{"compound": "CoMn2NiPt2", "space_group": "P4mm", "method": "r²SCAN", "remark": "not the ground state", "density [g/cc]": 12.56, "mean nearest-neighbour distance [Å]": 2.589, "unit cell dimension a [Å]": 2.811, "c lattice constant [Å]": 10.33, "mean bond length between the Mn site and its 12 nearest neighbours [Å]": 2.720}